| Formula | Case | Method | Mean bond distance of O to its bonded neighbours [Å] |
|---|---|---|---|
| HfO$_{2}$:Ti (6.25 cat%) in the monoclinic P21/c phase | polar-phase (001) in-plane lattice, ε$_{∥}$ = +1%, this phase in its lowest-energy epitaxial orientation, single quasirandom Hf$_{30}$Ti$_{2}$O$_{64}$ supercell | r2SCAN+rVV10 | 2.125 |